First-principles data

Compound, Symmetry, System, Theory, "Relative contribution of four-phonon processes to the scattering of heat-carrying modes at room temperature, from the Boltzmann transport equation with HSE06 [%]", Cutoff MFP giving half of the total lattice thermal conductivity at room temperature by the BTE with the HSE06 hybrid functional [nm]
Hg4CdSe5, I-4m2, temperature: 300, HSE06, 39.0, 46.2
HfVO4, P2/c, temperature: 300, HSE06, 3.4, 41.2
CuMgV2O7, Cc, temperature: 300, HSE06, 36.3, 10.7
BaFeTeO6, C2, temperature: 300, HSE06, 5.7, 21.2